Simulation summary

crystal & symmetry & system & method & remark & result & experimental value \\
\hline
AuAsO3 & C2/m & (100) surface, 7.3 Å film & r²SCAN & - & VBM depth below vacuum 6.0 eV & - \\
NaRb2As(11-20) surface & P63/mmc & 10.8 Å film & HSEsol & - & computed bandgap 0.5 eV & - \\
AgCl (silver chloride) & P42/mnm & (110) slab, 12.5 Å film & HISS & doubtful: the cells may differ in a second way, such as a distortion that only some of them made, so their differences needn't come from the stated change & VBM depth below vacuum 7.8 eV & AgCl (Fm-3m): ionisation energy = 6 eV (photoemission threshold) \\
Rb2PdF3Br & Amm2 & (110) surface, 7.2 Å film & HSE06 & doubtful: the cells may differ in a second way, such as a distortion that only some of them made, so their differences needn't come from the stated change & VBM depth below vacuum 6.1 eV & - \\